Calculations on an O vacancy holding one H (charge 0; with one electron trapped on metals) in amorphous indium-gallium oxide (1:2 In:Ga) with LAK on r2SCAN geometries (remark: not checked against measurements; a learned potential made the glass; such forms are almost never the stable ones; some sites may ionize in a larger cell; some sites have a separate and much higher structure than the next lower charge's) yield a standard deviation σ of the entire electron paramagnetic resonance spectrum due to indium, gallium and hydrogen hyperfine splittings, mean of 22 sites of 286.2 mT, a lowest root-mean-square width of the overall ESR hyperfine envelope from In, Ga and H nuclei among 22 sites of 72.2 mT, a maximum standard deviation of the full EPR spectrum due to In, Ga and H hyperfine coupling among 22 sites of 953.0 mT and a 1σ spread of ΔB_rms for the full ESR pattern from In, Ga and H hyperfine splittings (22 sites) of 268.7 mT.

Calculations on an O vacancy with one H 3.0 Å away (charge 0; as H on metal; the missing O was bonded to 1 In, 1 Ga and 1 Zn; the metals nearest to the vacant site are Zn at 1.7 Å, In at 2.1 Å, Ga at 2.5 Å, Zn at 3.2 Å and Zn at 3.5 Å) in melt-quenched amorphous InGaZnO4 (quench rate 270 K/ps) with LAK on r2SCAN geometries (remark: not checked against measurements; a learned potential made the glass; this form is never the stable one in HSE06) yield a standard deviation σ of the entire In, Ga and H hyperfine pattern in ESR of 103.3 mT, a square root of the second central moment of the full EPR spectrum due to In, Ga and H hyperfine interactions without the nucleus contributing most of 8.6 mT and a fractional spin participation ratio in a supercell of approximately 170 atoms of 0.046.

Calculations on an O vacancy holding one H (charge 0; as H on metal; the missing O was bonded to 1 In and 2 Ga; nearest metals Ga at 1.7 Å, In at 2.2 Å, Ga at 2.8 Å, Ga at 2.8 Å and Ga at 3.3 Å) in amorphous multicomponent oxide with In, Ga and Zn cations in a mole ratio of 1:3:2 with HSE06 on r2SCAN geometries (remark: not checked against measurements; a learned potential made the glass; this form is never the stable one in HSE06) yield a standard deviation σ of the entire In, Ga and H hyperfine pattern in ESR of 143.1 mT, a square root of the second central moment of the full EPR spectrum due to In, Ga and H hyperfine interactions without the nucleus contributing most of 8.7 mT and a fractional spin participation ratio in a supercell of approximately 170 atoms of 0.022.

With HSE06 on r2SCAN geometries, we obtain for an O vacancy holding one H (charge 0; with one electron trapped on metals) in amorphous gallium-zinc oxide (1:2 Ga:Zn) (remark: not checked against measurements; a learned potential made the glass; such forms are almost never the stable ones; some sites may ionize in a larger cell; some sites aren't minima in HSE06) a standard deviation σ of the entire electron paramagnetic resonance spectrum due to indium, gallium and hydrogen hyperfine splittings, mean of 24 sites of 63.8 mT, a lowest root-mean-square width of the overall ESR hyperfine envelope from In, Ga and H nuclei among 24 sites of 1.4 mT, a maximum standard deviation of the full EPR spectrum due to In, Ga and H hyperfine coupling among 24 sites of 133.9 mT and a 1σ spread of ΔB_rms for the full ESR pattern from In, Ga and H hyperfine splittings (24 sites) of 47.5 mT.

With HSE06 on r2SCAN geometries, we obtain for an O vacancy holding one H (charge 0; as H on metal; the missing O was bonded to 3 Ga; nearest metals Ga at 1.8 Å, Ga at 2.1 Å, Ga at 2.3 Å, Zn at 2.8 Å and Ga at 3.1 Å) in amorphous In-Ga-Zn oxide (In:Ga:Zn = 1:4:1) (remark: not checked against measurements; a learned potential made the glass; this form is never the stable one in HSE06) a standard deviation σ of the entire In, Ga and H hyperfine pattern in ESR of 176.9 mT, a square root of the second central moment of the full EPR spectrum due to In, Ga and H hyperfine interactions without the nucleus contributing most of 15.9 mT and a fractional spin participation ratio in a supercell of approximately 170 atoms of 0.017.

With LAK on r2SCAN geometries, we obtain for an O vacancy holding one H (charge 0; as H on metal; the missing O was bonded to 1 In, 2 Ga and 1 Zn; nearest metals Ga at 1.8 Å, Ga at 2.2 Å, In at 2.4 Å, Zn at 2.9 Å and Ga at 3.6 Å) in amorphous multicomponent oxide with In, Ga and Zn cations in a mole ratio of 2:3:1 (remark: not checked against measurements; a learned potential made the glass; it may ionize in a larger cell; this form is never the stable one in HSE06) a standard deviation σ of the entire In, Ga and H hyperfine pattern in ESR of 125.9 mT, a square root of the second central moment of the full EPR spectrum due to In, Ga and H hyperfine interactions without the nucleus contributing most of 26.3 mT and a fractional spin participation ratio in a supercell of approximately 170 atoms of 0.042.

Calculations on an O vacancy with one H 4.0 Å away (charge 0; as H on metal; the missing O was bonded to 4 Zn; the metals nearest to the vacant site are Zn at 1.7 Å, Zn at 1.9 Å, Zn at 2.0 Å, In at 2.5 Å and Zn at 3.2 Å) in amorphous multicomponent oxide with In, Ga and Zn cations in a mole ratio of 5:1:6 with HSE06 on r2SCAN geometries (remark: not checked against measurements; a learned potential made the glass; it may ionize in a larger cell; this form is never the stable one in HSE06) yield a standard deviation σ of the entire In, Ga and H hyperfine pattern in ESR of 21.4 mT, a square root of the second central moment of the full EPR spectrum due to In, Ga and H hyperfine interactions without the nucleus contributing most of 15.0 mT and a fractional spin participation ratio in a supercell of approximately 160 atoms of 0.068.

With LAK on r2SCAN geometries, we obtain for an O vacancy (charge +1) in amorphous indium-gallium oxide (1:5 In:Ga) (remark: not checked against measurements; a learned potential made the glass; such forms are almost never the stable ones; some sites may ionize in a larger cell; some sites aren't minima in HSE06) a standard deviation σ of the entire electron paramagnetic resonance spectrum due to indium, gallium and hydrogen hyperfine splittings, mean of 27 sites of 146.4 mT, a lowest root-mean-square width of the overall ESR hyperfine envelope from In, Ga and H nuclei among 27 sites of 52.1 mT, a maximum standard deviation of the full EPR spectrum due to In, Ga and H hyperfine coupling among 27 sites of 711.0 mT and a 1σ spread of ΔB_rms for the full ESR pattern from In, Ga and H hyperfine splittings (27 sites) of 140.0 mT.

Calculations on an O vacancy holding one H (charge 0; as H on metal; the missing O was bonded to 2 In and 1 Ga; nearest metals In at 2.1 Å, Ga at 2.2 Å, In at 2.4 Å, Zn at 3.8 Å and In at 3.9 Å) in amorphous In-Ga-Zn oxide (In:Ga:Zn = 10:1:1) with HSE06 on r2SCAN geometries (remark: not checked against measurements; a learned potential made the glass; it may ionize in a larger cell; this form is never the stable one in HSE06) yield a standard deviation σ of the entire In, Ga and H hyperfine pattern in ESR of 545.5 mT, a square root of the second central moment of the full EPR spectrum due to In, Ga and H hyperfine interactions without the nucleus contributing most of 24.6 mT and a fractional spin participation ratio in a supercell of approximately 180 atoms of 0.029.

With HSE06 on r2SCAN geometries, we obtain for an O vacancy holding one H (charge 0; as H on metal; the missing O was bonded to 1 Ga and 2 Zn; nearest metals Ga at 1.8 Å, Zn at 1.9 Å, Zn at 1.9 Å, Zn at 3.2 Å and Zn at 3.3 Å) in amorphous gallium-zinc oxide (1:5 Ga:Zn) (remark: not checked against measurements; a learned potential made the glass; it may ionize in a larger cell; this form is never the stable one in HSE06) a standard deviation σ of the entire In, Ga and H hyperfine pattern in ESR of 142.8 mT, a square root of the second central moment of the full EPR spectrum due to In, Ga and H hyperfine interactions without the nucleus contributing most of 2.8 mT and a fractional spin participation ratio in a supercell of approximately 150 atoms of 0.026.